Computed values

Task: estimate the DFT-PBEsol result for NiAs-type MnSb (101̄0) (3.5 Å thick layer).
Answer: WF 4.48 eV

Task: estimate the SevenNet-0 (machine-learned potential) result for wurtzite SiGe (112̄0) (3.9 Å film with H-terminated surfaces).
Answer: E_surf with the bulk solid and H₂ molecules as reference states 0.083 J/m^2

Task: estimate the DFT-PBE result for a neutral vacancy on the molybdenum sublattice in MoWSi₄ (space group Cmmm) (supercell size: 36 atoms, reference: pure elements).
Answer: defect formation energy 3.54 eV

Task: estimate the DFT-PBEsol result for W₂NbSiGe₅ (010) (space group Cm) (9.3 Å thick layer).
Answer: mean distance to the closest neighbouring atom 2.593 Å, extent of the slab's atomic coordinates along the surface normal 7.309 Å and min. internuclear distance 2.503 Å